When tau-MnAl in P4/mmm is calculated with GGA-PBE, the magnetization M is 1.17 μB/atom.
We ran r²SCAN on hexagonal CaPd$_3$Ga$_2$ in P6/mmm and found that its magnetization M is 0.00 μB/atom.
We ran r²SCAN on monoclinic CsRu(PO$_4$)$_2$ in C2/m and found that its magnetization M is 0.00 μB/atom.
We ran r²SCAN+rVV10 on tetragonal LiYTe$_2$ in I4$_1$/amd and found that its magnetization M is 0.00 μB/atom.
When triclinic FeThI$_5$Br in P$\bar{1}$ is calculated with r²SCAN+U+rVV10, the magnetization M is 0.00 μB/atom.
When rhombohedral InVI$_3$ in R3c is calculated with r²SCAN, the magnetization M is 0.00 μB/atom.
When LiMnRe3O12 in R3 is calculated with r²SCAN+U, the magnetization M is 0.00 μB/atom.
When tetragonal PtInGa in P4/nmm is calculated with r²SCAN, the magnetization M is 0.00 μB/atom.
We ran r²SCAN+rVV10 on monoclinic Cr$_3$VCl$_8$ in C2/m and found that its magnetization M is 0.58 μB/atom.
When monoclinic MoBr$_2$Cl in C2/c is calculated with r²SCAN+U+rVV10, the magnetization M is 0.75 μB/atom.
When MnVO4 in P-1 is calculated with r²SCAN+rVV10, the magnetization M is 0.00 μB/atom.
We ran r²SCAN on CaMgBeN2 in P21/c and found that its magnetization M is 0.00 μB/atom.
We ran GGA-PBE on tetragonal EuNi$_2$Ru$_2$B$_4$ in P$\bar{4}$ and found that its magnetization M is 0.73 μB/atom.
When tetragonal TlHg$_2$F$_3$ in P4/nmm is calculated with GGA-PBE, the magnetization M is 0.00 μB/atom.
We ran r²SCAN on cubic PrPt$_2$ in Fd$\bar{3}$m (remark: 4f moments left out) and found that its magnetization M is 0.00 μB/atom.
We ran r²SCAN+rVV10 on monoclinic HgAu$_2$S$_2$ in C2/c and found that its magnetization M is 0.00 μB/atom.
When orthorhombic Mo$_2$MnB$_3$ in Cmcm is calculated with r²SCAN, the magnetization M is 0.42 μB/atom.
We ran r²SCAN+rVV10 on chalcopyrite TlAgTe$_2$ and found that its magnetization M is 0.00 μB/atom.
When tetragonal Fe$_3$Rh$_4$Sb in P4/mmm is calculated with r²SCAN, the magnetization M is 0.00 μB/atom.
We ran r²SCAN on cubic CaTcO$_3$ in Pm$\bar{3}$m and found that its magnetization M is 0.00 μB/atom.
We ran HSEsol on rhombohedral K$_3$CuS$_2$ in R$\bar{3}$c and found that its magnetization M is 0.00 μB/atom.
We ran r²SCAN+rVV10 on tetragonal NaTlSe$_2$ in I4/mcm and found that its magnetization M is 0.00 μB/atom.
When orthorhombic VO in Cmcm is calculated with r²SCAN, the magnetization M is 0.00 μB/atom.
When rhombohedral Li$_6$LaSb$_3$ in R$\bar{3}$m is calculated with r²SCAN+D4, the magnetization M is 0.00 μB/atom.
When Cs2FeO(PO4) in C2221 is calculated with r²SCAN+U, the magnetization M is 0.00 μB/atom.
We ran r²SCAN on tetragonal Mn$_3$FeGeAs in P4mm and found that its magnetization M is 1.90 μB/atom.
When Na3LuO3 in P63/mmc is calculated with r²SCAN, the magnetization M is 0.00 μB/atom.
When mitscherlichite (K$_2$CuCl$_4$·2H$_2$O) is calculated with r²SCAN+rVV10 (remark: the magnetic order is undecided), the magnetization M is 0.08 μB/atom.
We ran r²SCAN on orthorhombic Sc$_3$Fe$_4$AlGe in I2$_1$2$_1$2$_1$ and found that its magnetization M is 0.77 μB/atom.
When orthorhombic Li$_{11}$Mn$_2$Br$_2$Cl$_{13}$ in Immm is calculated with r²SCAN+U+rVV10, the magnetization M is 0.00 μB/atom.
When orthorhombic RbNiO$_2$ in Ima2 is calculated with r²SCAN+U, the magnetization M is 0.00 μB/atom.
When trigonal SrSc$_4$HfN$_6$ in P$\bar{3}$m1 is calculated with r²SCAN, the magnetization M is 0.00 μB/atom.